Q: What does DFT (r2SCAN) give for NaB₃Se₅ [Pna2₁]?
A: The average volume per atom is 22.8 Å3/atom.